First-principles data

Task: estimate the HSEsol result for monoclinic Al31GaSb16P16 (C2, no. 5).
Answer: magnetic moment 0.00 μB per atom